We ran r2SCAN meta-GGA on Cu$_2$ZnIn$_2$S$_5$ (Cm) and found that its lattice contribution to the thermal conductivity at room temperature, maximized over direction (Boltzmann equation, r2SCAN functional) is 8.69 W/mK and its lattice thermal conductivity enhancement on isotopic purification at room temperature (r2SCAN) is 0.5 %. When MgBeSn2P4 (I-4) is calculated with r2SCAN meta-GGA, the lattice contribution to the thermal conductivity at room temperature, maximized over direction (Boltzmann equation, r2SCAN functional) is 20.88 W/mK. When Ga$_2$Al$_4$O$_9$ (P-3c1) is calculated with r2SCAN meta-GGA, the lattice contribution to the thermal conductivity at room temperature, maximized over direction (Boltzmann equation, r2SCAN functional) is 17.66 W/mK. We ran r²SCAN+rVV10 on KSnO$_2$ (P-1) and found that its lattice contribution to the thermal conductivity at room temperature, maximized over direction (Boltzmann equation, r2SCAN functional) is 4.22 W/mK. When Zn$_4$TeSe$_3$ (I-42m) (temperature: 300) is calculated with r²SCAN+rVV10, the lattice contribution to the thermal conductivity at room temperature, maximized over direction (Boltzmann equation, r2SCAN functional) is 13.23 W/mK, the isotopically pure average lattice thermal conductivity at room temperature (r2SCAN, BTE) is 13.68 W/mK, the four-phonon (4ph) share of scattering among the phonons responsible for heat transport at room temperature from the Peierls–Boltzmann equation in r2SCAN is 15.1 %, the thermal-conductivity-weighted median phonon mean free path at room temperature from r2SCAN BTE calculations is 146.1 nm, the κ$_{lat}$ along the a axis at room temperature from the phonon Boltzmann equation in r2SCAN is 13.23 W/mK and the κ$_{ph}$(300 K) parallel to b from the Peierls–Boltzmann equation at the r²SCAN level is 13.23 W/mK. When BeCN2 (I-4m2) is calculated with r2SCAN meta-GGA, the lattice contribution to the thermal conductivity at room temperature, maximized over direction (Boltzmann equation, r2SCAN functional) is 63.32 W/mK. When SrMgCl$_4$ (I4$_1$/a) is calculated with r²SCAN+rVV10, the lattice contribution to the thermal conductivity at room temperature, maximized over direction (Boltzmann equation, r2SCAN functional) is 1.28 W/mK. When Cd$_4$ZnO$_5$ (Cmc2$_1$) (temperature: 300) is calculated with r2SCAN meta-GGA, the lattice contribution to the thermal conductivity at room temperature, maximized over direction (Boltzmann equation, r2SCAN functional) is 7.08 W/mK, the isotopically pure average lattice thermal conductivity at room temperature (r2SCAN, BTE) is 5.16 W/mK, the four-phonon (4ph) share of scattering among the phonons responsible for heat transport at room temperature from the Peierls–Boltzmann equation in r2SCAN is 15.4 %, the thermal-conductivity-weighted median phonon mean free path at room temperature from r2SCAN BTE calculations is 15.3 nm, the κ$_{lat}$ along the a axis at room temperature from the phonon Boltzmann equation in r2SCAN is 3.59 W/mK and the κ$_{ph}$(300 K) parallel to b from the Peierls–Boltzmann equation at the r²SCAN level is 4.51 W/mK. When Sr$_3$Sc$_4$O$_9$ (R3) is calculated with r2SCAN meta-GGA, the lattice contribution to the thermal conductivity at room temperature, maximized over direction (Boltzmann equation, r2SCAN functional) is 2.54 W/mK. We ran r2SCAN meta-GGA on Ca$_2$PtO$_4$ (Pbam) (temperature: 300, grain: 20) and found that its lattice contribution to the thermal conductivity at room temperature, maximized over direction (Boltzmann equation, r2SCAN functional) is 29.96 W/mK, its isotopically pure average lattice thermal conductivity at room temperature (r2SCAN, BTE) is 16.78 W/mK, its four-phonon (4ph) share of scattering among the phonons responsible for heat transport at room temperature from the Peierls–Boltzmann equation in r2SCAN is 7.0 %, its thermal-conductivity-weighted median phonon mean free path at room temperature from r2SCAN BTE calculations is 43.9 nm, its κ$_{lat}$ along the a axis at room temperature from the phonon Boltzmann equation in r2SCAN is 8.44 W/mK and its κ$_{ph}$(300 K) parallel to b from the Peierls–Boltzmann equation at the r²SCAN level is 11.41 W/mK. We ran r²SCAN+rVV10 on LaZn$_3$As$_3$ (Pnma) and found that its lattice contribution to the thermal conductivity at room temperature, maximized over direction (Boltzmann equation, r2SCAN functional) is 3.17 W/mK. We ran r2SCAN meta-GGA on YAlTeO$_6$ (P-31c) and found that its lattice contribution to the thermal conductivity at room temperature, maximized over direction (Boltzmann equation, r2SCAN functional) is 12.59 W/mK. We ran r2SCAN meta-GGA on Cu$_2$CdSnSeS$_3$ (Cm) and found that its lattice contribution to the thermal conductivity at room temperature, maximized over direction (Boltzmann equation, r2SCAN functional) is 5.85 W/mK. We ran r2SCAN meta-GGA on Ba$_4$TiO$_6$ (R-3c) and found that its lattice contribution to the thermal conductivity at room temperature, maximized over direction (Boltzmann equation, r2SCAN functional) is 2.39 W/mK. When TlAlF$_4$ (C2/c) is calculated with r2SCAN meta-GGA, the lattice contribution to the thermal conductivity at room temperature, maximized over direction (Boltzmann equation, r2SCAN functional) is 3.49 W/mK. When Cu$_3$In$_2$AlSe$_6$ (C2) is calculated with r2SCAN meta-GGA, the lattice contribution to the thermal conductivity at room temperature, maximized over direction (Boltzmann equation, r2SCAN functional) is 4.62 W/mK. We ran r2SCAN meta-GGA on Mg$_2$TaN$_3$ (Cmc2$_1$) and found that its lattice contribution to the thermal conductivity at room temperature, maximized over direction (Boltzmann equation, r2SCAN functional) is 37.55 W/mK. When Sc$_2$GeS (I4$_1$/amd) (temperature: 300) is calculated with r2SCAN meta-GGA (remark: without scattering by electrons; metallic, and in good metals electrons carry most of the heat; the lattice part leaves out scattering by electrons, so may be too high), the lattice contribution to the thermal conductivity at room temperature, maximized over direction (Boltzmann equation, r2SCAN functional) is 22.03 W/mK, the isotopically pure average lattice thermal conductivity at room temperature (r2SCAN, BTE) is 21.53 W/mK, the κ$_{lat}$ along the a axis at room temperature from the phonon Boltzmann equation in r2SCAN is 22.03 W/mK, the κ$_{ph}$(300 K) parallel to b from the Peierls–Boltzmann equation at the r²SCAN level is 22.03 W/mK and the lattice thermal conductivity along [001] at room temperature obtained by solving the BTE with r2SCAN force constants is 16.77 W/mK. When BaSr2O3 (P-3m1) is calculated with r2SCAN meta-GGA, the lattice contribution to the thermal conductivity at room temperature, maximized over direction (Boltzmann equation, r2SCAN functional) is 4.24 W/mK. When Mg$_2$ZrO$_4$ (P4$_1$22) is calculated with r2SCAN meta-GGA, the lattice contribution to the thermal conductivity at room temperature, maximized over direction (Boltzmann equation, r2SCAN functional) is 11.51 W/mK. When MgCdZn$_2$Te$_4$ (I-42m) is calculated with r2SCAN meta-GGA, the lattice contribution to the thermal conductivity at room temperature, maximized over direction (Boltzmann equation, r2SCAN functional) is 6.64 W/mK and the lattice thermal conductivity enhancement on isotopic purification at room temperature (r2SCAN) is 2.4 %. We ran r2SCAN meta-GGA on tetragonal LaVO$_4$ and found that its lattice contribution to the thermal conductivity at room temperature, maximized over direction (Boltzmann equation, r2SCAN functional) is 9.97 W/mK. When Na$_2$Sn(C$_2$O$_4$)$_2$ (C2/c) is calculated with r2SCAN meta-GGA, the lattice contribution to the thermal conductivity at room temperature, maximized over direction (Boltzmann equation, r2SCAN functional) is 1.07 W/mK. When Na$_2$PdO$_2$ (Immm) is calculated with r2SCAN meta-GGA, the lattice contribution to the thermal conductivity at room temperature, maximized over direction (Boltzmann equation, r2SCAN functional) is 44.97 W/mK.